Simulation summary

r2SCAN+SOC predicts that V3Mo3Sb2(10-10) surface (space group R32) (8.1 Å film) has a density of electronic states g(E) within roughly 0.2 eV on either side of the Fermi level of 0.781 states/eV per atom.

LDA gives Ca5Mg4Y(110) surface (space group P4/mmm) (8.2 Å film) (remark: doubtful) a density of electronic states g(E) within roughly 0.2 eV on either side of the Fermi level of 1.057 states/eV per atom.